First-principles data

r2SCAN+rVV10 predicts that ordered ZnS<sub>0.2</sub>Se<sub>0.6</sub>Te<sub>0.2</sub> in Imm2, no. 44 has an enthalpy of formation of -0.78 eV atom⁻¹.